Within RPBE ΔSCF on r²SCAN+rVV10 geometries, an O atom (in O3Ru; bonded to Ru, and to Si of the surface; O-Ru 2.10 Å, O-surface Si 1.58 Å) of reacted RuO4 (split into O3Ru (on Co and Si) and O (on Co and Si)) on CoSi$_{2}$(111) without adsorbates, its outer trilayer consisting of one Co plane between two Si planes (adsorbate coverage of 0.91 per nm²) (remark: not checked against measurements; other products may be lower) is found to have a core-level O 1s binding-energy shift (relative to O bonded to Ru in gaseous RuO4, after adding the adsorbate-free surface's work function) of -5.11 eV.